Simulation summary

formula, symmetry, system, functional, remark, result
CaP₄(010) surface, No. 14, slab thickness = 12.9 Å, vdW-DF3-opt2, -, electron affinity 3.88 eV
RbIO₂F₂(100) surface, No. 29, slab thickness = 8.4 Å, HSE06, -, calculated energy band gap 5.68 eV
D022 VAl₃, No. 139, "Fe_V center, 1 in every 9 substituted", r2SCAN, -, electronic density of states near the Fermi level (within about 0.4 eV) 0.212 states/eV per atom; spin polarization around the Fermi energy 12.03 %; net spin magnetization integrated over the cell 2.219 μ_B; largest atomic spin magnetic moment 2.329 μ_B
MgSbSe₂Br, -, "(110) thin film, thickness ≈ 11 Å, indices referred to the ordered cell", LDA, -, calculated minimum direct band gap 1.663 eV
RbMgAgTe₂, No. 119, -, HISS+SOC, -, calculated energy band gap 2.40 eV
Ti2TaBi, P4/mmm, "(110) surface, 4.9 Å film", r2SCAN, -, surface energy per unit area 1.31 J m⁻²
ScTlGeBr₆, No. 149, -, TM, doubtful: it includes the strain energy of another functional's geometry, formation energy from the elements -1.30 eV per atom
InAlPSb(112̄0) surface, No. 156, slab thickness = 8.5 Å, r2SCAN, -, electron affinity 3.75 eV
Ti₅Se₄, No. 87, "Sr_Ti center (12-fold site), 1 in every 15 substituted", PBEsol, -, electronic density of states near the Fermi level (within about 0.4 eV) 0.834 states/eV per atom
Mg3Cd3Se5Te, P3m1, "As substituting for Se (site 5 of 5), 1 in 20", r2SCAN+D4, doubtful, net spin magnetization integrated over the cell 0.929 μ_B
Sc₃ZrPd₁₂, No. 123, "Ta_Sc center (site 2 of 2), 1 in every 6 substituted", PBEsol, -, energy of substitution 0.86 eV
ScRu₂P₂, No. 139, "V_Ru× center, supercell of 25 atoms", OFR2, -, electronic density of states near the Fermi level (within about 0.4 eV) 0.424 states/eV per atom